First-principles data

crystal, system, functional, remark, apparent barrier (transition state vs. separated reactants) [eV], "E_TS(inhibited) − E_TS(uninhibited), each at its best site [eV]"
amorphous Al2O3 surface with an OH density of 7.2 nm⁻², "reaction O-H* + HfCl4 → O-HfCl3* + HCl at a full inhibitor layer of bis(dimethylamino)dimethylsilane (bound by SiMe2(NMe2)2 + H* → SiC4H12N* + C2H7N; 1.8 per nm²), 1.11 nm² supercell", rev-vdW-DF2//r²SCAN+rVV10, "not checked against measurements; a lower path may exist; from a constrained structure, not a true saddle; one patch of a glass that a learned potential made; the slab has a lower form; the top may be a constrained point on the way into the layer", -0.19, 1.14